optB88-vdW run on Cd₃PbSe₄ (No. 160) finished: volume = 32 Å³ per atom
LDA run on L12 PtAu3 (Pm-3m) finished: volume = 16 Å³ per atom